Calculated properties

With DD-PBE0 on HSE06 geometries, we obtain for a gold atom occupying a hafnium lattice site in monoclinic HfO$_{2}$ (P2$_{1}$/c) (charge +2, spin 1/2, about C1 symmetry, nucleus: O with 4 Hf at 2.15 to 2.24 Å, 2.52 Å from the atom with the most spin) an isotropic ¹⁷O hyperfine coupling a of -5.86 MHz, an axial ¹⁷O hyperfine coupling b (A∥ = a + 2b) of -5.13 MHz, a quadrupole coupling eQVzz/h of ¹⁷O of -0.59 MHz and a net spin on the atom (in its Voronoi cell) of 0.027 electrons.
With r2SCAN on HSE06 geometries, we obtain for a complex of a nitrogen atom occupying an oxygen lattice site and a nitrogen atom occupying an oxygen lattice site in β-Ga$_{2}$O$_{3}$ (charge -1, spin 1/2, on the O site with 3 Ga at a mean 1.87 Å and the O site with 3 Ga at a mean 1.87 Å, about C2h symmetry, nucleus: O with 3 Ga at 1.82 to 1.94 Å, 3.07 Å from the atom with the most spin, mean of 4 alike) (remark: this charge is never the stable one; in a test radical the isotropic part was over 25% off the all-electron value) an isotropic ¹⁷O hyperfine coupling a of 1.19 MHz and an axial ¹⁷O hyperfine coupling b (A∥ = a + 2b) of 0.10 MHz.
With HSE06, we obtain for a complex of a nitrogen atom occupying an oxygen lattice site and a phosphorus atom occupying a silicon lattice site in quartz (SiO$_{2}$) (P3$_{2}$21) (charge +1, spin 1/2, about C1 symmetry, nucleus: O with 2 Si at 1.60 to 1.62 Å, 2.69 Å from the atom with the most spin) an isotropic ¹⁷O hyperfine coupling a of -2.12 MHz, an axial ¹⁷O hyperfine coupling b (A∥ = a + 2b) of -6.96 MHz, a quadrupole coupling eQVzz/h of ¹⁷O of -5.37 MHz, a field-gradient asymmetry η of 0.37, a net spin on the atom (in its Voronoi cell) of 0.036 electrons and a net s spin on the atom (in its PAW sphere) of 0.001 electrons.
Calculations on F on O's site next to interstitial H in α-Al2O3 (R-3c) (charge +1, spin 1/2, about C1 symmetry, nucleus: O with 4 Al at 1.84 to 1.99 Å and 1 H at 2.04 Å, 2.04 Å from the atom with the most spin) with PBEsol on HSE06 geometries (remark: this charge is never the stable one) yield an isotropic ¹⁷O hyperfine coupling a of -39.7 MHz, an axial ¹⁷O hyperfine coupling b (A∥ = a + 2b) of -9.63 MHz, a quadrupole coupling eQVzz/h of ¹⁷O of 1.92 MHz and a net spin on the atom (in its Voronoi cell) of 0.056 electrons.
Calculations on Li on Zn's site next to Si on Ga's site in InGaZnO4 (P2/m) (Ga and Zn ordered in rows, charge +1, spin 1/2, about C1 symmetry, nucleus: O with 1 Ga at 1.92 Å, 1 Li at 2.02 Å and 1 Zn at 2.03 Å, with the most spin) with HSE06 yield an isotropic ¹⁷O hyperfine coupling a of -50.8 MHz, an axial ¹⁷O hyperfine coupling b (A∥ = a + 2b) of -128 MHz, a quadrupole coupling eQVzz/h of ¹⁷O of -13.8 MHz, a field-gradient asymmetry η of 0.33, a net spin on the atom (in its Voronoi cell) of 0.850 electrons and a net s spin on the atom (in its PAW sphere) of 0.013 electrons.
Calculations on Al on Sn's site next to a vacancy of O in rutile SnO2 (P42/mnm) (charge +2, spin 1/2, about Cs symmetry, nucleus: O with 1 Al at 2.03 Å and 2 Sn at 2.24 to 2.26 Å, with the most spin) with r2SCAN on HSE06 geometries (remark: in a test radical the isotropic part was over 25% off the all-electron value) yield an isotropic ¹⁷O hyperfine coupling a of -90.3 MHz and an axial ¹⁷O hyperfine coupling b (A∥ = a + 2b) of -110 MHz.
With PBEsol on HSE06 geometries, we obtain for a fluorine atom occupying an oxygen lattice site in alpha-quartz GeO$_{2}$ (charge 0, spin 1/2, about C1 symmetry, nucleus: O with 2 Ge at 1.74 to 1.77 Å, 1.77 Å from the atom with the most spin) (remark: this charge is never the stable one) an isotropic ¹⁷O hyperfine coupling a of -78.6 MHz, an axial ¹⁷O hyperfine coupling b (A∥ = a + 2b) of -19.5 MHz, a quadrupole coupling eQVzz/h of ¹⁷O of -6.52 MHz and a net spin on the atom (in its Voronoi cell) of 0.124 electrons.
Calculations on a vacancy on the silicon sublattice in zircon-type HfSiO$_{4}$ (charge -3, spin 1/2, about Cs symmetry, nucleus: O with 2 Hf at 1.91 to 1.97 Å, 2.6 Å from the atom with the most spin) with DD-PBE0 on HSE06 geometries (remark: this charge is never the stable one) yield an isotropic ¹⁷O hyperfine coupling a of -7.14 MHz, an axial ¹⁷O hyperfine coupling b (A∥ = a + 2b) of -2.96 MHz, a quadrupole coupling eQVzz/h of ¹⁷O of 2.12 MHz and a net spin on the atom (in its Voronoi cell) of 0.014 electrons.
Calculations on a copper atom occupying a titanium lattice site in rutile TiO$_{2}$ (P4$_{2}$/mnm) (charge -2, spin 1/2, about C2h symmetry, nucleus: O with 2 Ti at 1.85 Å and 1 Cu at 2.09 Å, 2.09 Å from the atom with the most spin, mean of 2 alike) with DD-PBE0 on HSE06 geometries yield an isotropic ¹⁷O hyperfine coupling a of -8.07 MHz, an axial ¹⁷O hyperfine coupling b (A∥ = a + 2b) of -2.37 MHz, a quadrupole coupling eQVzz/h of ¹⁷O of -1.82 MHz and a net spin on the atom (in its Voronoi cell) of 0.009 electrons.
With DD-PBE0 on HSE06 geometries, we obtain for a complex of an oxygen atom occupying a nitrogen lattice site and a vacancy on the gallium sublattice in wurtzite GaN (P6$_{3}$mc) (charge +1, spin 3/2, about Cs symmetry, nucleus: O with 3 Ga at 1.91 to 1.92 Å, part of the defect, 3.57 Å from the atom with the most spin) (remark: a state with opposed spins is lower; the ground state is unsure) an isotropic ¹⁷O hyperfine coupling a of -0.84 MHz, an axial ¹⁷O hyperfine coupling b (A∥ = a + 2b) of -0.77 MHz, a quadrupole coupling eQVzz/h of ¹⁷O of 5.10 MHz and a net spin on the atom (in its Voronoi cell) of 0.016 electrons.
With DD-PBE0 on HSE06 geometries, we obtain for a chromium atom occupying an indium lattice site in bixbyite In$_{2}$O$_{3}$ (charge 0, spin 3/2, on the In site with 6 O at a mean 2.18 Å, about S6 symmetry, nucleus: O with 4 In at 2.13 to 2.22 Å, 4.02 Å from the atom with the most spin, mean of 6 alike) an isotropic ¹⁷O hyperfine coupling a of -0.24 MHz, an axial ¹⁷O hyperfine coupling b (A∥ = a + 2b) of -0.17 MHz, a quadrupole coupling eQVzz/h of ¹⁷O of 1.51 MHz and a net spin on the atom (in its Voronoi cell) of 0.000 electrons.
Calculations on Ga on Hf's site in HfZrO4 (Pc) (polar orthorhombic phase, Hf and Zr in alternate (001) planes, charge -2, spin 1/2, about C1 symmetry, nucleus: O with 1 Ga at 1.99 Å and 2 Zr at 2.01 to 2.13 Å, 1.99 Å from the atom with the most spin) with r2SCAN on HSE06 geometries (remark: this charge is never the stable one; in a test radical the isotropic part was over 25% off the all-electron value) yield an isotropic ¹⁷O hyperfine coupling a of -33.0 MHz and an axial ¹⁷O hyperfine coupling b (A∥ = a + 2b) of -4.50 MHz.
Calculations on Mg on Zr's site in monoclinic ZrO2 (P21/c) (charge -1, spin 1/2, about C1 symmetry, nucleus: O with 3 Zr at 2.03 to 2.18 Å, 2.87 Å from the atom with the most spin) with PBEsol on HSE06 geometries (remark: this charge is never the stable one) yield an isotropic ¹⁷O hyperfine coupling a of -3.47 MHz, an axial ¹⁷O hyperfine coupling b (A∥ = a + 2b) of -8.50 MHz, a quadrupole coupling eQVzz/h of ¹⁷O of -1.10 MHz and a net spin on the atom (in its Voronoi cell) of 0.054 electrons.